We ran DFT-HSE06 on Zr on Hf's site next to interstitial Cu in monoclinic HfO2 [P21/c] (charge +2, spin 1/2, about C1 symmetry, nucleus: O with 1 Cu at 1.90 Å and 3 Hf at 2.14 to 2.20 Å, 1.9 Å from the atom with the most spin, the lower in isotropic coupling's size of 2 such) and found that its isotropic ¹⁷O hyperfine coupling a is -32.5 MHz, its axial ¹⁷O hyperfine coupling b (A∥ = a + 2b) is -16.6 MHz, its quadrupole coupling eQVzz/h of ¹⁷O is -3.27 MHz, its field-gradient asymmetry η is 0.48, its net spin on the atom (in its Voronoi cell) is 0.090 electrons and its net s spin on the atom (in its PAW sphere) is 0.004 electrons.